Simulation summary

Calculations on the reaction Si-CH3 + H2S → Si-SH + CH4 of one molecule with one Si-CH3 bond in porous organosilicate glass (SiCOH) with a CH3:Si ratio of 2:3 (Si₂₇C₁₈O₄₅H₅₄ model) (at one 1.84 Å bond picked as typical, with the attacked Si bonded to O at 1.62, O at 1.62, O at 1.64 and C at 1.84 Å, and the leaving C to H at 1.09, H at 1.09, H at 1.09 and Si at 1.84 Å at angles of 111°, 111° and 111° to the bond, at the transition state) with r2SCAN+rVV10 (remark: the glass is a bond-switching model) yield a net Bader charge of the silicon atom under attack of 3.14 e, a Bader effective charge of the departing C atom of -0.54 e, a Bader charge of the sulfur from the molecule of -0.45 e and a partial charge (Bader) on the transferred H of 0.14 e.
Calculations on the reaction Si-N + CH3OH → Si-OCH3 + H-N of one molecule with one Si-N bond in glassy Si₂N₂O (for one 1.72 Å Si–N linkage taken as typical, its target Si having 4 bonds to N and its leaving N bridging 3 Si at 118° and 128° to the linkage, with the molecule at the site before reaction) with r2SCAN+rVV10 (remark: a learned potential made the glass) yield a net Bader charge of the silicon atom under attack of 3.12 e, a Bader effective charge of the departing N atom of -2.29 e, a Bader charge of the oxygen from the molecule of -1.34 e and a partial charge (Bader) on the transferred H of 0.66 e.
Calculations on the reaction Si-Si + H2S → Si-SH + H-Si of one molecule with one Si-Si bond in hydrogenated amorphous silicon carbide (SiC:H) with 42% H (modelled as Si40C44H60) (at one 2.47 Å bond picked as typical, with the attacked Si bonded to 3 C and 1 Si, and the leaving Si to 3 C and 1 Si at angles of 101°, 110° and 119° to the bond, before the molecule comes) with r2SCAN+rVV10 (remark: the glass is a bond-switching model) yield a net Bader charge of the silicon atom under attack of 2.02 e and a Bader effective charge of the departing Si atom of 1.96 e.